Simulation summary

At the r2SCAN level, LaGaAsBi (C222_1, no. 20) (pressurized to 2 GPa) shows a volume of 25.9 Å³ per atom.
At the HSE06 level, In3Al4P4As3 (R3m) (at 1.5 GPa) shows a lattice constant a of 4.023 Å, a lattice constant c of 69.48 Å, a density of 4.098 g/cm³, a mean distance to the nearest neighbour of 2.440 Å, a shortest distance from P to its first shell of neighbours of 2.361 Å and a longest distance from P to its first shell of neighbours of 2.538 Å.
According to LDA, CrRh (Amm2, no. 38) has a density of states within about 0.4 eV of the Fermi level of 0.990 states/eV per atom.
According to HSE06, CdZn4S2Se3 (Imm2) (-3% biaxial strain in the (100) plane, other dimensions held) has a calculated band gap of 2.49 eV.
According to HSE06+D3, HRhS2 (Pmn2_1, no. 31) ((010) biaxial strain, ε∥ = +1.6%, ε⊥ = 0) has a calculated smallest direct gap of 1.658 eV, an energy relative to the unstrained cell of 4.945 meV/atom and a mean in-plane stress, positive in tension of 3.212 GPa.
At the HSE06@PBE level, Zn2SnSiO6 (R3, no. 146) (constrained to the Zn2SnGeO6 lattice) shows a calculated band gap of 3.42 eV.
According to MACE-MPA-0 (machine-learned potential), PbHg3S3Te (R3m, no. 160) has a volume of 31.1 Å³ per atom.
According to mBJ, SrSnO3 (Imma, no. 74) (remark: doubtful) has a hole mass (harmonic mean over directions) of 1.855 m_e.
According to PET-OMat-S (machine-learned potential), PbSnTe2 (P4/mmm, no. 123) has a volume of 34.3 Å³ per atom.
At the r2SCANh level, In3GaTeSe3 (Cm) (remark: doubtful: it includes the strain energy of another functional's geometry) shows an energy relative to the Pm order with 39% unlike pairs of 5.870 meV/atom.
At the HLE17 level, CsClF2 (R-3m, no. 166) shows an electron effective mass of 2.73 electron masses.
According to r2SCAN, Cd3Be2STe4 (Cm, no. 8) (shear strain of +1.5% between the [010] and [100] directions) has an energy relative to the unstrained cell of 0.319 meV/atom and a shear stress of 0.247 GPa.